Simulation summary

[LC-ωPBE-D3(BJ)/SMD//B3LYP-D4] Si–N bond cleavage in SiH₂(NH₂)-NHSiH₃ (a cluster model of H-rich nitride or polysilazane) by OH⁻ in aqueous solution, 3 additional explicit H₂O, etchant at 1 mol L⁻¹, associative reaction path (remark: this method missed its lab check): free energy of the pre-reaction complex with respect to the isolated reactants at 25 °C = 36.1 kJ mol⁻¹, first transition-state free energy with respect to infinitely separated reactants (silicon–oxygen bond formation and hydrogen transfer, 25 °C) = 54.4 kJ mol⁻¹, ΔG(INT) vs. separated reactants (adduct, 25 °C) = 15.7 kJ mol⁻¹, free energy at 25 °C of the transition state TS2 for Si–N cleavage with 2-fold H transfer relative to the reactants at infinite separation = 50.7 kJ mol⁻¹, Gibbs free energy change from the separated reactants to the product complex at 25 °C = -22.0 kJ mol⁻¹